Q: What does HSE give for rhombohedral (S12)(CO2) (R-3m, rhombohedral)?
A: The calculated bandgap energy is 3.39 eV.

Task: estimate the HSEsol result for triclinic Lu15AgBi16O48 (P1, triclinic).
Answer: calculated bandgap energy 2.13 eV

Task: estimate the HSE result for rhombohedral Cs2LaSb4O12F (R-3, rhombohedral).
Answer: calculated bandgap energy 4.13 eV

Task: estimate the HSE result for rhombohedral HgCd3Ta4O14 (R-3m, rhombohedral).
Answer: calculated bandgap energy 3.08 eV

Q: What does r2SCAN+rVV10 give for monoclinic Ag2MgNb2O4F6 (P21/c, monoclinic)?
A: The calculated bandgap energy is 2.31 eV.

Q: What does HSEsol give for MgAg7BeIn23As16Se16 (P1)?
A: The calculated bandgap energy is 0.58 eV.

Q: What does r2SCAN+U give for tetragonal RaCuO2 (P4/mmm, tetragonal)?
A: The calculated bandgap energy is 0.39 eV.

Task: estimate the HSE result for cassiterite (stannic oxide).
Answer: calculated bandgap energy 2.92 eV
Experiment gives SnO2 (P42/mnm) a band gap of 3.6 eV (n-type).